Q: What does HSEsol give for a sheet of SiP?
A: The computed maximum gap around the Fermi energy is 2.134 eV and the computed ε(lowest unoccupied) − ε(highest occupied) is 2.134 eV.